With PBEsol ΔSCF on r²SCAN+rVV10 geometries, we obtain for a surface Ru atom (bonded to O and 9 Ru, and to F of the adsorbate; 1.2 Å below the adsorbate-free surface's top heavy atom; one of 3 alike) beside reacted NF3 (split into FN (on Ru) and 2 × F (on Ru)) on Ru(0001), with a quarter layer of O in hcp hollows (2×2) (coverage 0.99 per nm²) (remark: its lab check passed, but had no case like this; other products may be lower) a core-level Ru 3d5/2 binding energy (from the Fermi level, calibrated to one measured line) of 280.23 eV and a core-level Ru 3d5/2 binding-energy shift (relative to the substrate's own line) of 0.24 eV.